DFT results

In3ScAl2N6 (#157)
functional: DFT (r2SCAN)
volume: 13.5 Å^3/atom

ordered Sn0.25Ge0.375Si0.375 (#156)
functional: DFT (r2SCAN)
volume: 24.6 Å^3/atom

Al3InN4 (P63mc), +1% biaxial strain in the (0001) plane
functional: PET-OMat-S (machine-learned potential)
volume: 12.0 Å^3/atom

ScI2 (#225)
functional: DFT (PBEsol)
volume: 31.5 Å^3/atom